Calculations on a neutral Mg-on-Fe antisite in Mg2Fe3P (R-3m) (24-atom cell) with HSE06 (remark: not the ground state) yield a largest atomic spin magnetic moment of 2.829 Bohr magnetons.
With PET-MAD-S 1.6 (machine-learned potential), we obtain for a neutral native S interstitial (S(i)) in monoclinic SnPb4S4Se (Cm) (vs. pure elements, 30 atoms/cell) an E_form of 1.23 eV.
With BLYP, we obtain for the (11-20) face of rhombohedral NiPdF2 (R-3m) (7.1 Å thick film) a net magnetization of 0.36 μ_B/atom.
With PET-MAD-S 1.6 (machine-learned potential), we obtain for the (0001) face of rhombohedral Al4Ir3 (R-3m) (20.2 Å thick film) a surface energy γ of 1.71 J/m^2.
With r2SCAN, we obtain for the neutral Zn vacancy (V(Zn)) (site 2 of 2) in a sheet of In2Zn2S5 (simulation box of 36 atoms) (remark: doubtful) an electron work function of 6.87 eV.
With PBEsol, we obtain for Li-site Na (Na(Li)) in lithium niobite (LiNbO2) (1 in every 8 substituted) a substitution energy of 1.05 eV.
With r2SCAN, we obtain for the (100) face of monoclinic SnTe5 (P2/m) (11.0 Å thick film) an average nearest-neighbour interatomic distance of 2.967 Å, a vertical distance between the film's topmost and bottommost nuclei of 9.042 Å and a smallest interatomic separation of 2.864 Å.
Calculations on the (110) face of tetragonal NbTa2TiC4 (P4/mmm) (11.0 Å thick film) with r2SCAN yield a surface energy γ of 1.70 J/m^2.